formula  space group  case  theory  remark  result
bixbyite In₂O₃  -  manganese incorporated on the indium sublattice, charge 0, spin 2, on the In site with 6 O at a mean 2.19 Å, about C2 symmetry, nucleus: In with 6 O at 2.10 to 2.23 Å, 3.87 Å from the atom with the most spin, mean of 2 alike  r2SCAN on HSE06 geometries  -  N↑ − N↓ in the atom's Voronoi cell 0.002 electrons
monoclinic HfO₂  P2₁/c  nickel incorporated on the hafnium sublattice, charge 0, spin 1, about C1 symmetry, nucleus: Hf with 7 O at 2.03 to 2.21 Å, 4.11 Å from the atom with the most spin  r2SCAN on HSE06 geometries  the ground state is unsure  N↑ − N↓ in the atom's Voronoi cell -0.010 electrons
Si  -  tellurium–vacancy pair (Te(Si)–Va(Si)), charge -1, spin 1/2, about Cs symmetry, nucleus: Si with 4 Si at 2.36 Å, 4.0 Å from the atom with the most spin, mean of 2 alike  DD-PBE0 on HSE06 geometries  -  N↑ − N↓ in the atom's Voronoi cell 0.014 electrons
low quartz (SiO₂)  -  phosphorus–vacancy defect pair (P(Si)–Va(Si)), charge 0, spin 1/2, about C1 symmetry, nucleus: P with 4 O at 1.45 to 1.58 Å, part of the defect, 3.87 Å from the atom with the most spin  r2SCAN on HSE06 geometries  -  N↑ − N↓ in the atom's Voronoi cell 0.000 electrons
4H-SiC  -  zinc incorporated on the silicon sublattice, 4H polytype, charge 0, spin 1, on the hexagonal site of Si, about Cs symmetry, nucleus: Si with 4 C at 1.87 to 1.90 Å, 1.87 Å from the atom with the most spin  PBEsol on HSE06 geometries  -  N↑ − N↓ in the atom's Voronoi cell 0.010 electrons
monoclinic InGaZnO₄  P2/m  nitrogen incorporated on the oxygen sublattice, Ga and Zn ordered in rows, charge +1, spin 1, on the O site with 2 Ga and 2 Zn at a mean 1.99 Å, about Cs symmetry, nucleus: O with 2 Ga at 1.88 to 1.94 Å and 1 Zn at 2.05 Å, 2.83 Å from the atom with the most spin, mean of 2 alike  r2SCAN on HSE06 geometries  this charge is never the stable one  N↑ − N↓ in the atom's Voronoi cell 0.065 electrons
sinoite (Si₂N₂O)  -  nitrogen–vacancy defect pair (N(O)–Va(O)), charge +2, spin 1/2, about Cs symmetry, nucleus: Si with 1 O at 1.62 Å and 3 N at 1.72 to 1.73 Å, 3.22 Å from the atom with the most spin, mean of 2 alike  DD-PBE0 on HSE06 geometries  -  N↑ − N↓ in the atom's Voronoi cell 0.000 electrons
zinc-blende SiGe  F-43m  P on Ge's site next to a vacancy of Si, an ordered alloy, charge -2, spin 1/2, about Cs symmetry, nucleus: Si with 4 Ge at 2.40 to 2.42 Å, 6.32 Å from the atom with the most spin, mean of 2 alike  PBEsol on HSE06 geometries  -  N↑ − N↓ in the atom's Voronoi cell 0.015 electrons
beta-Si₃N₄  P6₃/m  chromium incorporated on the silicon sublattice, charge -2, spin 2, about Cs symmetry, nucleus: Cr with 4 N at 1.94 to 2.00 Å, part of the defect and with the most spin  HSE  -  N↑ − N↓ in the atom's Voronoi cell 3.498 electrons; atomic s spin population ρs (PAW sphere) 0.029 electrons; integrated p spin density inside the atomic PAW sphere 0.067 electrons; integrated d spin density inside the atomic PAW sphere 3.337 electrons
InP  -  phosphorus interstitial, charge 0, spin 1/2, about Cs symmetry, nucleus: P with 1 P at 2.13 Å and 3 In at 2.52 to 2.62 Å, 2.13 Å from the atom with the most spin  HSE  -  N↑ − N↓ in the atom's Voronoi cell 0.195 electrons; atomic s spin population ρs (PAW sphere) 0.002 electrons; integrated p spin density inside the atomic PAW sphere 0.098 electrons; integrated d spin density inside the atomic PAW sphere 0.003 electrons
HfZrO4  Pc  vacancy of O next to interstitial H, polar orthorhombic phase, Hf and Zr in alternate (001) planes, charge -2, spin 1/2, on the O site with 1 Hf and 2 Zr at a mean 2.11 Å, about C1 symmetry, nucleus: Hf with 1 H at 2.02 Å and 6 O at 2.03 to 2.19 Å, 3.7 Å from the atom with the most spin  DD-PBE0 on HSE06 geometries  -  N↑ − N↓ in the atom's Voronoi cell 0.015 electrons
m-ZrO₂  -  copper incorporated on the zirconium sublattice, charge +1, spin 1, about C1 symmetry, nucleus: Zr with 7 O at 2.07 to 2.19 Å, 4.46 Å from the atom with the most spin  HSE  a lower, rearranged state exists  N↑ − N↓ in the atom's Voronoi cell -0.020 electrons; atomic s spin population ρs (PAW sphere) -0.003 electrons; integrated p spin density inside the atomic PAW sphere -0.001 electrons; integrated d spin density inside the atomic PAW sphere -0.015 electrons